[GGA-PBEsol] Co2GeMn (Fm-3m), point defect In_Mn, 1 out of 8: unit-cell edge length a = 5.692 Å, average of the 8 shortest interatomic distances from the doping site = 2.525 Å, lattice volume change on a per-atom basis = 2.098 %